Calculated properties

crystal, system, functional, remark, result
SiO2/Al0.25Ga0.75N (polar faces), "Ga dangling bond (backed by three N) (charge +1; 0.7 Å into the Al0.25Ga0.75N from the interface at the metal face (0001) of Al0.25Ga0.75N; nearest its centre are Ga at 0.0 Å, N at 1.9 Å and N at 1.9 Å) in a stack", PBEsol on HSE06 geometries, atoms' shifts narrowly missed their lab check; one small model of the interface, "change in initial-state Ga 2p binding energy caused by the defect at one atom 3.3 Å from its centre 0.45 eV; change in initial-state Si 2p binding energy caused by the defect at one atom 3.3 Å from its centre 0.88 eV; defect-induced Ga 2p BE shift without final-state effects (one atom 3.4 Å from the defect center, lower signed value of the 2 site types there) 0.32 eV; defect-induced Ga 2p BE shift without final-state effects (one atom 3.4 Å from the defect center, higher signed value of the 2 site types there) 0.46 eV; change in initial-state O 1s binding energy caused by the defect at one atom 3.6 Å from its centre 0.59 eV"
Al2O3/GaN(0001) stack, "interstitial H (charge -1; 0.1 Å into the amorphous Al2O3 from the interface at the Ga face (0001) of GaN; nearest its centre are H at 0.0 Å, Ga at 1.8 Å and Ga at 2.0 Å) in a stack", PBEsol on HSE06 geometries, atoms' shifts narrowly missed their lab check; one small model of the interface; the glass has partly ordered, "change in initial-state Ga 2p binding energy caused by the defect at one atom 1.8 Å from its centre -0.73 eV; change in initial-state Ga 2p binding energy caused by the defect at one atom 2.0 Å from its centre -0.57 eV; change in initial-state Ga 2p binding energy caused by the defect at one atom 2.1 Å from its centre -0.55 eV; defect-induced O 1s BE shift without final-state effects (one atom 2.4 Å from the defect center, lower signed value of the 2 site types there) -0.73 eV; defect-induced O 1s BE shift without final-state effects (one atom 2.4 Å from the defect center, higher signed value of the 2 site types there) -0.48 eV; defect-induced N 1s BE shift without final-state effects (one atom 2.5 Å from the defect center, lower signed value of the 2 site types there) -0.90 eV"
SiO2/GaN (polar faces), "Ga dangling bond (backed by three N) (charge +1; 1.1 Å into the GaN from the interface at the Ga face (0001) of GaN; nearest its centre are Ga at 0.0 Å, N at 1.9 Å and N at 1.9 Å) in a stack", PBEsol on HSE06 geometries, atoms' shifts narrowly missed their lab check; one small model of the interface, "change in initial-state Ga 2p binding energy caused by the defect at one atom 3.1 Å from its centre 0.56 eV; average initial-state Ga 2p BE shift due to the defect for the 4 atoms in the lower-valued of 2 groups 3.2 Å from its center 0.49 eV; defect-induced Ga 2p BE shift without final-state effects (one atom 3.2 Å from the defect center, higher signed value of the 2 site types there) 0.54 eV; change in initial-state O 1s binding energy caused by the defect at one atom 3.4 Å from its centre 0.56 eV; change in initial-state O 1s binding energy caused by the defect at one atom 3.5 Å from its centre 0.50 eV; change in initial-state N 1s binding energy caused by the defect at one atom 3.6 Å from its centre 0.40 eV"
amorphous Al2O3 on an amorphous InGaZnO4 substrate, "O vacancy (charge 0; 3.9 Å into the amorphous InGaZnO4 from the interface; nearest its centre are Ga at 1.4 Å, Zn at 1.8 Å and Ga at 2.1 Å) in a stack", PBEsol on HSE06 geometries, atoms' shifts narrowly missed their lab check; one small model of the interface; includes a wider rearrangement of the stack, change in initial-state Ga 2p binding energy caused by the defect at one atom 1.4 Å from its centre -0.06 eV; change in initial-state Zn 2p binding energy caused by the defect at one atom 1.8 Å from its centre 0.08 eV; change in initial-state Ga 2p binding energy caused by the defect at one atom 2.1 Å from its centre 0.07 eV; change in initial-state O 1s binding energy caused by the defect at one atom 2.4 Å from its centre 0.24 eV; change in initial-state O 1s binding energy caused by the defect at one atom 2.6 Å from its centre -0.05 eV; change in initial-state O 1s binding energy caused by the defect at one atom 2.7 Å from its centre 0.32 eV